Calculated properties

Compound	Space group	Theory	Average DOS within approximately ±0.2 eV of the Fermi level [states/eV per atom]
orthorhombic TaNbAsP	No. 44	rev-vdW-DF2	0.147